First-principles data

According to r2SCAN, Mn at the [11̄0] Σ19 (331) symmetric tilt GB in fcc Cu (0.9 solute atoms per nm²) (remark: this method missed its lab check) has a segregation energy from its most stable site in bulk Cu (negative if bound) (most stable site) of -0.22 eV.